With LDA, we obtain for MnFeHfSi2 (space group I-4m2, tetragonal) (remark: doubtful: it includes the strain energy of another functional's geometry) an E_f of -0.63 eV/atom. With r2SCAN, we obtain for MnRhP (space group Pnma) an E_f of -0.76 eV/atom. With r²SCAN+D4, we obtain for In3Ga2P3Sb2 (space group Cm, monoclinic) (remark: doubtful: it includes the strain energy of another functional's geometry) an E_f of -0.28 eV/atom. With PBEsol, we obtain for Al2NP (space group Pmc21, orthorhombic) an E_f of -0.85 eV/atom. Calculations on BaAgSb (space group I41md, tetragonal) with HSE06 (remark: doubtful: it includes the strain energy of another functional's geometry) yield an E_f of -0.88 eV/atom. Calculations on Pd4Pt4In (space group I4/mmm, tetragonal) with PBEsol yield an E_f of -0.22 eV/atom. With r2SCAN, we obtain for CdInPS (space group R3m) an E_f of -0.57 eV/atom. With PET-OMat-S (machine-learned potential), we obtain for Ti12Mo2FeNi (space group Cmmm, orthorhombic) an E_f of -0.11 eV/atom. With WC, we obtain for K2AuBr4 (space group P4/mmm) an E_f of -1.17 eV/atom. Calculations on La2YNi (space group Pnma, orthorhombic) with LDA (remark: doubtful: it includes the strain energy of another functional's geometry) yield an E_f of -0.13 eV/atom. Calculations on YCu2O4 (space group I41/a, tetragonal) with SevenNet-l3i5 (machine-learned potential) yield an E_f of -1.66 eV/atom. With r2SCAN, we obtain for NbRhAs2 (space group Pnma) an E_f of -0.66 eV/atom.